Simulation summary

Task: estimate the PET-OMAD-S (machine-learned potential) result for Ti3VSi2Ge2 [Pmmm] (at 8 GPa) (remark: without LO-TO splitting).
Answer: top zone-centre optical mode 381 1/cm

Task: estimate the PET-MAD-S 1.6 (machine-learned potential) result for K2Na3Br5 [I4/mmm] (remark: without LO-TO splitting).
Answer: top zone-centre optical mode 198 1/cm

Task: estimate the PBE+D3(BJ) result for W2S3Se [P3m1] ((0001) plane strained biaxially by +1.2%) (remark: without LO-TO splitting).
Answer: top zone-centre optical mode 424 1/cm

Q: What does r²SCAN give for TiMo [Pm-3m] (in the WMo lattice) (remark: without LO-TO splitting)?
A: The top zone-centre optical mode is 243 1/cm.

Task: estimate the MACE-MPA-0 (machine-learned potential) result for SrFe2PbO6 [P4/mmm] (remark: without LO-TO splitting).
Answer: top zone-centre optical mode 453 1/cm

Q: What does GGA-PBEsol give for B2NP [P3m1] (+2% uniaxial strain along [0001]) (remark: without LO-TO splitting)?
A: The top zone-centre optical mode is 909 1/cm.

Q: What does rVV10 give for SnCdSeTe [R3m] (in the SnGeSeTe lattice) (remark: without LO-TO splitting)?
A: The top zone-centre optical mode is 133 1/cm.

Task: estimate the PET-MAD-S 1.6 (machine-learned potential) result for Ag3Bi2ScSe6 [P-3m1] (remark: without LO-TO splitting).
Answer: top zone-centre optical mode 242 1/cm

Q: What does GGA-PBE give for Au4OS [P-43m] (remark: without LO-TO splitting)?
A: The top zone-centre optical mode is 506 1/cm.

Task: estimate the GGA-PBEsol result for LiAgGa2 [Fm-3m] (remark: without LO-TO splitting).
Answer: top zone-centre optical mode 296 1/cm

Q: What does GGA-PBE give for TiAs [Fm-3m] (-1.5% biaxial strain in the (001) plane) (remark: without LO-TO splitting)?
A: The top zone-centre optical mode is 286 1/cm.

Q: What does PET-OMat-S+D3(BJ) (machine-learned potential) give for FeB2 [Pnma] (remark: without LO-TO splitting)?
A: The top zone-centre optical mode is 964 1/cm.

Task: estimate the GGA-PBEsol result for ScGaAl2N4 [Pm] (remark: without LO-TO splitting).
Answer: top zone-centre optical mode 713 1/cm

Q: What does GGA-PBEsol give for TiZrCN [P4/mmm] (+3% uniaxial deformation along [100]) (remark: without LO-TO splitting)?
A: The top zone-centre optical mode is 596 1/cm.

Q: What does MACE-MPA-0 (machine-learned potential) give for BaMgZrTiO6 [F-43m] (remark: without LO-TO splitting)?
A: The top zone-centre optical mode is 807 1/cm.

Task: estimate the PBE+D3 result for In2NSb [P-4m2] (remark: without LO-TO splitting).
Answer: top zone-centre optical mode 423 1/cm